Simulation summary

YCaSe₂ (P4/mmm, No. 123) by SCAN+rVV10 -> ΔH_f -2.1 eV atom⁻¹
NiYP (P6₃/mmc, No. 194) by TPSS -> ΔH_f -1.2 eV atom⁻¹
Cu₂NbHfSi₄ (P4mm, No. 99) by r²SCAN -> ΔH_f -0.5 eV atom⁻¹
Pt3Se6S2 (P1) by r²SCAN -> ΔH_f -0.2 eV atom⁻¹
ordered CaAl₀.₇₅Ga₀.₂₅AsO (P1, No. 1) by MACE-MPA-0 (machine-learned potential) -> ΔH_f -1.7 eV atom⁻¹
BiSn₂Hg₂As₃ (C2, No. 5) by PET-OMAD-S (machine-learned potential) -> ΔH_f 0.0 eV atom⁻¹
PtRh₂Ru (I4̄m2, No. 119) by TM -> ΔH_f 0.0 eV atom⁻¹
Sn₂VNb₅ (P4̄m2, No. 115) by PBEsol -> ΔH_f -0.2 eV atom⁻¹
ordered Hf₀.₂₅Ti₀.₇₅O₂ (P2/m, No. 10) by r²SCAN+D3(BJ) -> ΔH_f -3.4 eV atom⁻¹
AlGaInYP₄ (Pm, No. 6) by PBEsol -> ΔH_f -0.5 eV atom⁻¹
In6Te5S (Cm) by rVV10 -> ΔH_f -0.3 eV atom⁻¹
Au₃LiNa₂C₆ (R32, No. 155) by PBEsol -> ΔH_f 0.3 eV atom⁻¹
Ga₄Co₃Mn (P4/mmm, No. 123) by PET-OMat-S (machine-learned potential) -> ΔH_f -0.2 eV atom⁻¹
ZnAgLaAs₂ (P3m1, No. 156) by MS2 (remark: doubtful: it includes the strain energy of another functional's geometry) -> ΔH_f -0.7 eV atom⁻¹
Mg₃NCl₂I (Pm, No. 6) by rVV10 -> ΔH_f -1.4 eV atom⁻¹
V₃NbTa₂C₃ (P3m1, No. 156) by PBEsol -> ΔH_f -0.5 eV atom⁻¹